Calculated properties

## CsBr (110) (Pm-3m)/ZrO2 (110) (Fm-3m) junction
r²SCAN+rVV10 results
work of separation (WoS): 0.545 J/m^2
shortest distance across the interface: 2.98 angstrom
interfacial dipole shift: -0.963 eV

## As2Te3 (100) (C2/m) grown on MgO (100) (Fm-3m)
r²SCAN+rVV10 with HSE06 band edges results
valence band step from MgO to As2Te3: 1.52 eV
conduction band step from MgO to As2Te3: -4.51 eV